1. the aqueous equilibrium [Cu(H2O)4]⁺ + C3H3NS ⇌ [Cu(C3H3NS)(H2O)3]⁺ + H2O, ligand, in any protonation state: thiazole: ωB97M-V/SMD//B3LYP-D4 with no outer waters (remark: this method missed its lab check; the method's mean absolute error on like measurements is 8.1 log units) log10 of the stability constant at 25 °C 2.8, standard free energy of reaction (ΔG°_r, 25 °C) -15.8 kJ/mol
2. a-InGaZnO₄, O atom (neighbours Ga at 1.90 Å (which has 5 O), In at 2.09 Å (6 O), In at 2.10 Å (5 O); 2.55 Å from the defect) at an O vacancy (charge +2; the missing O was bonded to 2 In and 1 Zn; nearest metals Zn at 2.1 Å, In at 2.2 Å, In at 2.4 Å, Ga at 3.1 Å and Ga at 3.4 Å): r2SCAN meta-GGA (remark: not checked against measurements; a learned potential made the glass; without the cell's charged background, about 0.2 eV higher per unit of positive charge; with the core hole its sign may differ) initial-state O 1s core-level binding energy shift relative to the O average in the defect-free film -0.04 eV, O 1s BE shift (initial state only, same atom, defective minus pristine) 0.75 eV